First-principles data

r2SCAN+rVV10 gives Zr₂Hf₂PtSe₁₀ (zirconium hafnium platinum selenide) in P3m1, #156 (+1.5% uniaxial strain along [11-20]) a theoretical Eg^dir of 0.998 eV.
DD-RSH-CAM gives RbNiO₆I in P312, #149 a theoretical Eg^dir of 4.732 eV and a median of the optical transition energies of 8.482 eV.
LDA (VWN) predicts that rhenium ditelluride in P6̄m2, #187 has a density of states N(E) averaged over approximately EF ± 0.2 eV of 0.790 states/eV per atom.
SevenNet-l3i5 (machine-learned potential) predicts that Sc2In3YN6 in P3m1 has a lowest zone-centre optic mode frequency (negative when imaginary) of 63.61 cm-1.